Task: estimate the r²SCAN result for the (010) HfNb₂TiO₈ surface [Cmm2] (10.1 Å thick film).
Answer: ⟨d_NN⟩ 1.927 Å, slab thickness between the outermost nuclei 9.335 Å and shortest interatomic distance d_min 1.770 Å